At the r2SCAN+SOC level, SnInTa4C2 [P-6m2] shows a density of states within about 0.2 eV of the Fermi energy of 0.407 states/eV per atom.
According to PBEsol+D3(BJ), ordered In0.75Ga0.25Te [Pmmm] (uniaxial strain ε = -2.4% along [010]) has a density of states within about 0.2 eV of the Fermi energy of 0.439 states/eV per atom.
According to HSE06, Ba2Ru4As3P [Amm2] has a density of states within about 0.2 eV of the Fermi energy of 0.245 states/eV per atom.
According to r²SCAN, θ-CuAl2 [I4/mcm] (ε_biax = +1.2% in the (100) plane) has a density of states within about 0.2 eV of the Fermi energy of 0.323 states/eV per atom, an E(ε) − E(0) of 2.477 meV/atom and an average in-plane stress (tensile positive) of 2.370 GPa.
At the r²SCAN level, Pb2V3HfC2 [P3m1] shows a density of states within about 0.2 eV of the Fermi energy of 0.541 states/eV per atom.
According to vdW-DF-cx, Sn3Ag2Au4 [C2/m] (remark: doubtful: it relaxed to a cell whose proportions differ from the given one's by over 8%) has a density of states within about 0.2 eV of the Fermi energy of 0.307 states/eV per atom.
According to HSE06, Lu3CaSe4 [Cmmm] (fixed CaLa3Se4 cell) has a density of states within about 0.2 eV of the Fermi energy of 0.464 states/eV per atom.
According to r2SCAN+rVV10, Pt3S2Se2Te2 [P3m1] (uniaxial strain ε = +1.5% along [11-20]) has a density of states within about 0.2 eV of the Fermi energy of 0.235 states/eV per atom, an E(ε) − E(0) of 1.745 meV/atom and a longitudinal stress in uniaxial tension (+) or compression (−) of 1.671 GPa.